Relaxed structures from a DFT study of interstitial Mo at the perfect screw dislocation in Si (Fd-3m)

They can include metastable forms and reference structures, such as a clean host or a free molecule. Learned potentials proposed many of the starting structures, and made any amorphous part.

The defect in the dipole's cell (MoSi576, charge +1, net moment 1 μB), relaxed in r2SCAN:
577
Lattice="20.3435 -18.8596 1.9249 19.8426 18.8596 -1.9245 0 0 15.3992" pbc="T T T"
Si 28.89 9.814 -0.952
Si 13.283 8.964 -0.689
Si 26.655 9.074 -0.73
Si 13.279 6.608 -0.625
Si 15.504 9.767 -0.55
Si 24.411 13.009 -0.574
Si 17.763 5.874 -0.459
Si 24.438 5.926 -0.527
Si 19.973 9.038 -0.493
Si 22.194 9.844 -0.534
Si 15.504 12.124 -0.518
Si 22.188 12.202 -0.485
Si 17.719 12.935 -0.456
Si 19.981 6.682 -0.448
Si 17.791 3.521 -0.318
Si 17.699 15.294 -0.339
Si 19.911 16.104 -0.298
Si 19.845 18.455 -0.054
Si 13.57 -0.452 0.049
Si 32.231 0.312 -0.026
Si 15.735 0.363 -0.028
Si 39.053 0.401 0.004
Si 5.595 0.441 0.08
Mo 34.584 1.142 0.151
Si 28.796 0.538 0.284
Si 24.648 -3.503 0.395
Si 13.504 -2.811 0.359
Si 5.486 2.785 0.357
Si 34.488 3.554 0.393
Si 26.871 -2.694 0.541
Si 11.318 -3.7 0.643
Si 32.247 2.631 0.63
Si 7.718 3.509 0.607
Si 11.305 -6.019 0.718
Si 7.71 5.883 0.702
Si 29.141 -6.674 0.838
Si 30.013 6.668 0.855
Si 30.021 9.028 0.925
Si 9.055 -6.686 1.045
Si 9.925 6.651 1.05
Si 9.924 9.014 0.97
Si 31.354 -5.903 1.182
Si 27.761 6.006 1.177
Si 12.16 9.758 1.191
Si 25.545 9.85 1.242
Si 31.347 -3.527 1.284
Si 27.748 3.688 1.258
Si 14.409 5.843 1.347
Si 25.544 12.214 1.301
Si 6.762 -2.665 1.378
Si 12.204 2.677 1.35
Si 16.632 6.643 1.441
Si 23.323 6.707 1.408
Si 16.625 8.999 1.391
Si 23.318 9.064 1.374
Si 18.844 9.807 1.429
Si 14.376 12.906 1.393
Si 4.544 -3.488 1.498
Si 33.579 -2.811 1.536
Si 25.564 2.794 1.536
Si 14.425 3.485 1.493
Si 21.104 5.902 1.483
Si 18.836 12.164 1.467
Si 21.055 12.967 1.462
Si 10.285 -0.549 1.603
Si 18.916 2.735 1.64
Si 21.127 3.546 1.618
Si 21.027 15.321 1.6
Si 25.508 0.435 1.84
Si 33.341 -0.482 1.861
Si 23.341 -0.382 1.917
Si 2.194 0.418 1.903
Si 12.404 0.354 1.883
Si 18.989 0.385 1.905
Si 16.782 -0.431 1.955
Si 6.675 -0.34 2.026
Si 35.747 0.327 2.023
Si 19.165 -16.115 2.185
Si 21.375 -15.302 2.202
Si 21.28 -3.539 2.208
Si 16.832 -2.784 2.186
Si 21.349 -12.948 2.329
Si 19.09 -6.698 2.337
Si 21.309 -5.893 2.348
Si 14.62 -3.588 2.289
Si 23.492 -2.724 2.255
Si 35.622 2.722 2.298
Si 4.363 3.575 2.284
Si 14.66 -12.961 2.435
Si 16.903 -12.212 2.363
Si 23.568 -12.146 2.406
Si 16.877 -9.853 2.42
Si 23.567 -9.789 2.439
Si 19.101 -9.054 2.378
Si 14.632 -5.943 2.419
Si 25.791 -6.627 2.514
Si 10.153 -2.772 2.511
Si 12.41 -9.086 2.621
Si 25.787 -8.983 2.577
Si 12.416 -6.738 2.63
Si 28.043 -3.495 2.585
Si 31.138 3.498 2.636
Si 28.029 -5.864 2.703
Si 8.813 2.868 2.654
Si 31.147 5.859 2.713
Si 28.807 0.556 2.811
Si 8.709 0.562 2.93
Si 28.891 9.829 2.904
Si 7.934 -5.867 3.036
Si 11.058 5.848 3.043
Si 32.504 -6.75 3.106
Si 28.89 2.861 3.101
Si 26.661 9.075 3.147
Si 7.946 -3.498 3.154
Si 30.25 -2.769 3.233
Si 11.061 3.482 3.183
Si 13.283 6.632 3.231
Si 26.659 6.718 3.162
Si 13.276 8.994 3.166
Si 24.437 5.932 3.331
Si 15.503 9.777 3.299
Si 22.191 9.837 3.313
Si 15.495 12.133 3.33
Si 24.408 12.998 3.264
Si 17.757 5.867 3.388
Si 19.976 6.675 3.396
Si 19.97 9.032 3.351
Si 22.187 12.194 3.36
Si 17.716 12.93 3.405
Si 34.704 -3.598 3.455
Si 36.925 -2.823 3.541
Si 3.393 -2.719 3.479
Si 15.564 2.697 3.475
Si 17.781 3.511 3.527
Si 24.453 3.577 3.459
Si 17.697 15.284 3.539
Si 22.244 2.767 3.565
Si 19.905 16.105 3.56
Si 26.77 -0.343 3.714
Si 3.239 -0.379 3.817
Si 15.606 0.355 3.83
Si 22.294 0.416 3.83
Si 39.097 0.392 3.832
Si 19.835 18.454 3.832
Si 13.381 -0.459 3.931
Si 36.909 -0.481 3.853
Si 20.103 -0.403 3.858
Si 5.405 0.436 3.897
Si 32.485 0.376 3.917
Si 22.497 -16.093 4.099
Si 18.012 -15.345 4.125
Si 17.953 -3.569 4.125
Si 20.164 -2.754 4.104
Si 24.636 -3.488 4.243
Si 13.49 -2.803 4.208
Si 30.372 -0.55 4.157
Si 5.473 2.794 4.208
Si 18.002 -12.988 4.275
Si 24.688 -12.931 4.333
Si 20.226 -12.181 4.263
Si 20.219 -9.822 4.306
Si 22.443 -9.018 4.349
Si 15.756 -6.723 4.331
Si 22.438 -6.659 4.298
Si 17.975 -5.923 4.256
Si 34.478 3.501 4.265
Si 13.534 -12.237 4.438
Si 15.759 -9.08 4.364
Si 24.661 -5.851 4.394
Si 26.856 -2.668 4.362
Si 26.911 -12.15 4.505
Si 13.54 -9.881 4.497
Si 26.911 -9.795 4.518
Si 11.258 -3.524 4.458
Si 32.273 2.691 4.462
Si 7.658 3.685 4.494
Si 11.264 -5.899 4.554
Si 7.67 6.004 4.568
Si 29.146 -6.687 4.693
Si 30.013 6.659 4.703
Si 29.14 -9.046 4.766
Si 9.929 9.023 4.822
Si 30.017 9.021 4.771
Si 9.05 -6.667 4.903
Si 9.922 6.665 4.895
Si 31.399 -6.026 5.02
Si 27.799 5.886 5.039
Si 31.409 -3.706 5.096
Si 27.8 3.512 5.143
Si 12.159 9.771 5.068
Si 25.529 9.874 5.09
Si 6.772 -2.697 5.197
Si 12.214 2.648 5.227
Si 14.409 5.83 5.194
Si 16.626 8.997 5.238
Si 23.312 9.066 5.225
Si 25.53 12.227 5.155
Si 4.55 -3.505 5.335
Si 14.434 3.468 5.347
Si 21.096 5.906 5.332
Si 16.631 6.638 5.291
Si 23.313 6.709 5.259
Si 18.85 9.797 5.278
Si 18.847 12.152 5.315
Si 14.382 12.907 5.255
Si 21.064 12.968 5.31
Si 33.593 -2.818 5.388
Si 25.572 2.785 5.387
Si 21.042 15.324 5.446
Si 8.689 0.531 5.451
Si 18.907 2.735 5.486
Si 21.117 3.551 5.465
Si 33.657 -0.463 5.726
Si 6.57 -0.373 5.73
Si 18.97 0.384 5.73
Si 25.685 0.441 5.658
Si 16.78 -0.435 5.758
Si 23.461 -0.375 5.759
Si 2.198 0.416 5.803
Si 35.814 0.369 5.786
Si 12.301 0.323 5.877
Si 19.151 -16.119 6.018
Si 21.37 -15.314 6.04
Si 16.826 -2.785 6.026
Si 14.615 -3.593 6.134
Si 21.289 -3.531 6.063
Si 23.505 -2.717 6.114
Si 35.672 2.71 6.097
Si 4.356 3.574 6.136
Si 21.352 -12.958 6.177
Si 16.88 -12.21 6.225
Si 19.1 -9.05 6.232
Si 19.093 -6.693 6.191
Si 21.313 -5.887 6.2
Si 14.655 -13.003 6.327
Si 23.572 -12.155 6.255
Si 16.878 -9.853 6.275
Si 23.565 -9.799 6.288
Si 14.631 -5.947 6.26
Si 12.405 -9.087 6.444
Si 25.792 -9.017 6.42
Si 12.408 -6.729 6.43
Si 25.785 -6.655 6.357
Si 28.006 -3.504 6.406
Si 8.823 2.754 6.36
Si 28.01 -5.87 6.545
Si 10.163 -2.882 6.504
Si 31.107 3.496 6.483
Si 31.131 5.862 6.571
Si 30.352 -0.58 6.675
Si 10.266 -0.577 6.781
Si 28.889 9.817 6.751
Si 7.917 -5.863 6.895
Si 30.253 -2.889 6.935
Si 11.042 5.844 6.886
Si 32.503 -6.735 7.004
Si 7.915 -3.497 7.033
Si 11.03 3.476 7.005
Si 26.65 6.727 6.964
Si 13.284 8.962 7.011
Si 26.654 9.076 6.969
Si 28.901 2.761 7.09
Si 13.279 6.607 7.075
Si 15.504 9.767 7.149
Si 24.411 13.009 7.126
Si 17.763 5.874 7.24
Si 24.436 5.927 7.172
Si 19.974 9.035 7.207
Si 22.194 9.843 7.166
Si 15.504 12.124 7.181
Si 22.189 12.202 7.215
Si 17.725 12.918 7.247
Si 34.708 -3.599 7.31
Si 3.415 -2.722 7.322
Si 15.581 2.705 7.334
Si 24.447 3.572 7.306
Si 19.982 6.68 7.252
Si 36.917 -2.789 7.405
Si 22.236 2.766 7.406
Si 17.792 3.52 7.382
Si 17.711 15.27 7.366
Si 19.915 16.099 7.404
Si 32.384 0.322 7.593
Si 22.288 0.413 7.635
Si 19.856 18.451 7.65
Si 13.57 -0.452 7.748
Si 3.372 -0.379 7.676
Si 20.082 -0.403 7.685
Si 26.657 -0.374 7.705
Si 36.88 -0.439 7.68
Si 15.735 0.363 7.671
Si 39.065 0.388 7.708
Si 5.597 0.441 7.779
Si 22.485 -16.091 7.955
Si 18.039 -15.334 7.981
Si 17.943 -3.564 7.972
Si 20.155 -2.753 7.95
Si 28.771 0.537 7.986
Si 18.014 -12.981 8.121
Si 20.233 -12.177 8.11
Si 22.438 -6.663 8.148
Si 17.966 -5.92 8.105
Si 24.643 -3.506 8.096
Si 13.504 -2.811 8.059
Si 5.487 2.785 8.053
Si 34.52 3.478 8.079
Si 24.689 -12.93 8.192
Si 20.224 -9.822 8.154
Si 15.752 -9.079 8.214
Si 22.445 -9.019 8.197
Si 15.747 -6.722 8.182
Si 24.66 -5.864 8.241
Si 26.863 -2.697 8.238
Si 32.305 2.648 8.242
Si 13.518 -12.219 8.29
Si 13.522 -9.857 8.35
Si 11.319 -3.701 8.342
Si 7.719 3.509 8.305
Si 26.905 -12.13 8.403
Si 26.908 -9.78 8.395
Si 11.306 -6.02 8.417
Si 7.711 5.883 8.401
Si 29.144 -6.674 8.538
Si 29.144 -9.038 8.617
Si 30.011 6.675 8.56
Si 30.021 9.033 8.628
Si 9.054 -6.684 8.746
Si 9.926 6.651 8.749
Si 9.925 9.015 8.67
Si 31.361 -5.911 8.882
Si 27.759 6.009 8.877
Si 12.161 9.756 8.892
Si 25.545 9.85 8.942
Si 31.355 -3.539 8.973
Si 12.204 2.677 9.05
Si 27.745 3.69 8.958
Si 14.409 5.842 9.047
Si 25.544 12.214 9.001
Si 6.762 -2.666 9.078
Si 16.632 6.641 9.14
Si 23.323 6.707 9.109
Si 16.626 8.997 9.09
Si 23.318 9.064 9.075
Si 18.847 9.801 9.131
Si 14.379 12.903 9.096
Si 4.544 -3.488 9.199
Si 33.583 -2.807 9.238
Si 25.563 2.794 9.237
Si 14.425 3.485 9.193
Si 21.104 5.901 9.184
Si 18.839 12.156 9.171
Si 21.056 12.965 9.164
Si 10.284 -0.549 9.302
Si 18.916 2.735 9.341
Si 21.128 3.546 9.32
Si 21.028 15.319 9.304
Si 33.475 -0.464 9.535
Si 25.498 0.435 9.542
Si 23.334 -0.382 9.619
Si 2.201 0.417 9.605
Si 12.404 0.353 9.583
Si 18.989 0.385 9.605
Si 35.69 0.37 9.59
Si 16.782 -0.431 9.655
Si 6.674 -0.341 9.727
Si 19.159 -16.12 9.875
Si 21.37 -15.304 9.897
Si 21.279 -3.54 9.909
Si 16.832 -2.784 9.886
Si 35.659 2.713 9.947
Si 21.35 -12.949 10.028
Si 19.089 -6.699 10.037
Si 21.308 -5.893 10.048
Si 14.62 -3.587 9.989
Si 23.489 -2.724 9.955
Si 4.367 3.576 9.98
Si 16.881 -12.216 10.069
Si 23.568 -12.147 10.105
Si 16.876 -9.858 10.121
Si 23.567 -9.789 10.138
Si 19.098 -9.055 10.079
Si 14.632 -5.942 10.119
Si 14.658 -13.019 10.158
Si 25.791 -6.628 10.213
Si 10.153 -2.773 10.21
Si 12.411 -9.084 10.323
Si 25.787 -8.983 10.276
Si 12.416 -6.737 10.33
Si 28.039 -3.498 10.281
Si 31.155 3.479 10.288
Si 28.028 -5.865 10.401
Si 8.812 2.867 10.353
Si 31.154 5.846 10.406
Si 28.795 0.568 10.492
Si 8.709 0.561 10.631
Si 28.892 9.827 10.608
Si 7.934 -5.868 10.738
Si 11.058 5.848 10.743
Si 32.508 -6.753 10.807
Si 28.904 2.869 10.795
Si 26.661 9.076 10.848
Si 7.946 -3.498 10.855
Si 30.252 -2.784 10.913
Si 11.06 3.481 10.883
Si 13.283 6.631 10.931
Si 26.659 6.719 10.862
Si 13.277 8.993 10.867
Si 24.438 5.932 11.032
Si 15.504 9.773 10.999
Si 22.192 9.836 11.014
Si 15.498 12.128 11.03
Si 24.408 12.998 10.965
Si 17.757 5.866 11.089
Si 19.977 6.674 11.098
Si 19.971 9.03 11.054
Si 22.187 12.193 11.062
Si 17.715 12.932 11.102
Si 34.711 -3.6 11.152
Si 36.93 -2.82 11.228
Si 3.394 -2.72 11.181
Si 15.564 2.697 11.175
Si 17.78 3.511 11.227
Si 24.456 3.578 11.161
Si 17.692 15.288 11.228
Si 22.246 2.767 11.267
Si 19.901 16.105 11.261
Si 36.896 -0.472 11.41
Si 26.771 -0.342 11.412
Si 3.24 -0.379 11.521
Si 15.606 0.355 11.53
Si 22.292 0.417 11.533
Si 39.089 0.386 11.533
Si 19.828 18.455 11.53
Si 13.381 -0.459 11.63
Si 20.102 -0.402 11.56
Si 5.406 0.436 11.599
Si 32.514 0.357 11.601
Si 22.502 -16.093 11.792
Si 18.034 -15.34 11.834
Si 17.952 -3.568 11.826
Si 20.164 -2.754 11.804
Si 30.38 -0.557 11.784
Si 24.638 -3.487 11.941
Si 13.49 -2.803 11.908
Si 5.473 2.795 11.908
Si 34.514 3.493 11.928
Si 18.011 -12.984 11.97
Si 24.691 -12.93 12.031
Si 20.231 -12.177 11.962
Si 20.223 -9.82 12.005
Si 22.446 -9.016 12.048
Si 15.756 -6.724 12.031
Si 22.439 -6.657 11.997
Si 17.974 -5.923 11.955
Si 13.537 -12.236 12.128
Si 15.758 -9.081 12.062
Si 24.662 -5.849 12.093
Si 26.859 -2.666 12.06
Si 32.303 2.678 12.126
Si 26.913 -12.148 12.204
Si 13.539 -9.883 12.198
Si 26.913 -9.792 12.217
Si 11.257 -3.523 12.157
Si 7.657 3.685 12.193
Si 11.264 -5.897 12.254
Si 7.67 6.004 12.268
Si 29.151 -6.681 12.392
Si 30.021 6.643 12.399
Si 29.143 -9.041 12.465
Si 9.929 9.024 12.521
Si 30.021 9.011 12.472
Si 9.051 -6.668 12.606
Si 9.922 6.666 12.595
Si 31.406 -6.016 12.717
Si 27.802 5.887 12.739
Si 31.422 -3.692 12.789
Si 27.814 3.514 12.84
Si 12.158 9.774 12.768
Si 25.53 9.873 12.791
Si 6.772 -2.697 12.899
Si 12.213 2.648 12.927
Si 14.408 5.83 12.894
Si 16.627 8.996 12.938
Si 23.312 9.066 12.926
Si 25.53 12.226 12.855
Si 4.551 -3.505 13.036
Si 14.433 3.468 13.047
Si 21.096 5.906 13.033
Si 16.631 6.637 12.991
Si 23.314 6.709 12.96
Si 18.849 9.801 12.978
Si 18.844 12.158 13.015
Si 14.381 12.897 12.954
Si 21.062 12.969 13.01
Si 33.618 -2.812 13.1
Si 25.583 2.786 13.087
Si 21.04 15.326 13.145
Si 8.689 0.532 13.152
Si 18.907 2.736 13.186
Si 21.118 3.551 13.166
Si 33.695 -0.456 13.431
Si 6.571 -0.373 13.432
Si 18.969 0.384 13.431
Si 25.692 0.442 13.358
Si 35.896 0.374 13.38
Si 16.779 -0.434 13.458
Si 23.465 -0.373 13.46
Si 2.193 0.415 13.505
Si 12.301 0.323 13.577
Si 19.18 -16.122 13.712
Si 21.39 -15.312 13.738
Si 16.825 -2.784 13.726
Si 35.744 2.697 13.719
Si 14.615 -3.593 13.834
Si 21.291 -3.529 13.762
Si 23.508 -2.715 13.814
Si 4.358 3.574 13.838
Si 21.359 -12.956 13.873
Si 16.888 -12.209 13.918
Si 19.102 -9.048 13.93
Si 19.095 -6.691 13.89
Si 21.315 -5.885 13.9
Si 14.666 -13.009 14.011
Si 23.578 -12.152 13.954
Si 16.88 -9.851 13.972
Si 23.568 -9.796 13.987
Si 14.631 -5.947 13.959
Si 12.404 -9.083 14.139
Si 25.795 -9.014 14.12
Si 12.407 -6.726 14.13
Si 25.788 -6.651 14.056
Si 28.011 -3.499 14.105
Si 8.821 2.754 14.06
Si 28.014 -5.867 14.244
Si 10.163 -2.882 14.204
Si 31.142 3.462 14.18
Si 30.312 -0.579 14.262
Si 31.139 5.839 14.269
Si 10.266 -0.577 14.481
Si 7.917 -5.862 14.596
Si 30.263 -2.881 14.629
Si 11.042 5.845 14.585
Si 32.5 -6.731 14.705
Si 7.916 -3.497 14.733
Si 11.029 3.477 14.705
Si 26.652 6.726 14.664
Si 28.915 2.764 14.792
Si 34.705 -3.613 15.017
Si 3.414 -2.721 15.022
Si 15.581 2.705 15.034
Si 24.451 3.572 15.003
Si 36.899 -2.785 15.084
Si 22.239 2.766 15.105
Si 22.29 0.413 15.335
Si 3.37 -0.378 15.377
Si 20.083 -0.403 15.385
Si 26.675 -0.371 15.402
Si 36.869 -0.437 15.355
Si 20.156 -2.753 15.649
Si 22.489 -16.092 15.658
Si 18.085 -15.331 15.677
Si 17.944 -3.563 15.672
Si 18.026 -12.978 15.811
Si 20.242 -12.173 15.806
Si 22.441 -6.66 15.847
Si 17.967 -5.919 15.804
Si 24.69 -12.93 15.892
Si 20.228 -9.819 15.852
Si 15.753 -9.078 15.911
Si 22.449 -9.016 15.896
Si 15.747 -6.721 15.882
Si 24.664 -5.861 15.941
Si 13.512 -12.212 15.957
Si 13.521 -9.849 16.043
Si 26.905 -12.13 16.103
Si 26.907 -9.779 16.095
Si 29.143 -9.038 16.317
